TlPtAsO6 [P312, #149] | SevenNet-l3i5 (machine-learned potential) | second-order elastic constant C44 37.91 GPa | Poisson's ratio (Voigt–Reuss–Hill average) 0.322 | aggregate compressional wave velocity V_P 4.665 km/s | polycrystalline shear wave velocity 2.390 km/s | θ_D^el 344.5 K
CoNiCu [P4/nmm] | EAM (force field) | second-order elastic constant C44 99.49 GPa | Poisson's ratio (Voigt–Reuss–Hill average) 0.302 | aggregate compressional wave velocity V_P 5.160 km/s | polycrystalline shear wave velocity 2.748 km/s | θ_D^el 407.3 K
Sc5PSe4 [I4/m] | PET-OMAD-S (machine-learned potential) | second-order elastic constant C44 29.17 GPa | Poisson's ratio (Voigt–Reuss–Hill average) 0.272 | aggregate compressional wave velocity V_P 5.568 km/s | polycrystalline shear wave velocity 3.117 km/s | θ_D^el 384.7 K
ScMn2Al5 [I4/mmm, #139] | PET-OMat-S (machine-learned potential) | second-order elastic constant C44 87.00 GPa | Poisson's ratio (Voigt–Reuss–Hill average) 0.205 | aggregate compressional wave velocity V_P 7.182 km/s | polycrystalline shear wave velocity 4.373 km/s | θ_D^el 579.5 K
NaCdPS4 [I-4, #82] | GGA-PBEsol | second-order elastic constant C44 -0.88 GPa
Zr4Al [I4/m, #87] | EAM (force field) | second-order elastic constant C44 39.95 GPa | Poisson's ratio (Voigt–Reuss–Hill average) 0.384 | aggregate compressional wave velocity V_P 4.465 km/s | polycrystalline shear wave velocity 1.935 km/s | θ_D^el 230.3 K
Ti7NbN8 [R-3m, #166] | PET-OMat-S (machine-learned potential) | second-order elastic constant C44 170.4 GPa | Poisson's ratio (Voigt–Reuss–Hill average) 0.275
NiCu8Ga6 [R-3] | PET-OMat-S (machine-learned potential) | second-order elastic constant C44 31.09 GPa | Poisson's ratio (Voigt–Reuss–Hill average) 0.386 | aggregate compressional wave velocity V_P 4.116 km/s | polycrystalline shear wave velocity 1.772 km/s | θ_D^el 246.8 K